DFT results

Ge₂CO₆ in C2 was studied in GGA-PBEsol, where its energy of formation equals -1.47 eV/atom.

BaIn₄Ga₃ in P4/mmm was studied in LDA, where its energy of formation equals -0.30 eV/atom.

Within PET-OMat-S (machine-learned potential), W₂MoReS₈ in Pm (remark: doubtful: it includes the strain energy of another functional's geometry) is found to have an energy of formation of -0.60 eV/atom.

Measurements on TaN (hexagonal) find a formation enthalpy of -251 kJ/mol (298 K). Within r²SCAN, TaN in P63/mmc is found to have an energy of formation of -1.06 eV/atom.

Within SevenNet-l3i5 (machine-learned potential), Cs₂SnBr₃I₃ in R3m is found to have an energy of formation of -1.19 eV/atom.

Hf₄PtMg in C2/m was studied in r²SCAN, where its energy of formation equals -0.37 eV/atom.

Within r²SCAN, MoMnB₂ in I4₁md (remark: doubtful: it includes the strain energy of another functional's geometry) is found to have an energy of formation of -0.47 eV/atom.

PbSrZr₂O₆ in P4/mmm was studied in GGA-PBEsol, where its energy of formation equals -2.91 eV/atom.

Within SevenNet-0 (machine-learned potential), TiNiCu₂Al₈ in P422 (remark: doubtful: it relaxed to a cell whose proportions differ from the given one's by over 8%) is found to have an energy of formation of -0.24 eV/atom.

Within PET-OMAD-S (machine-learned potential), Cd₄SSe₃ in Pmm2 (remark: doubtful: it includes the strain energy of another functional's geometry) is found to have an energy of formation of -0.38 eV/atom.

Within GGA-PBE, In₄P₂AsSb in Cm (remark: doubtful: it includes the strain energy of another functional's geometry) is found to have an energy of formation of -0.19 eV/atom.

Within PBE+D3, AgInCl4 in C2/m is found to have an energy of formation of -1.01 eV/atom.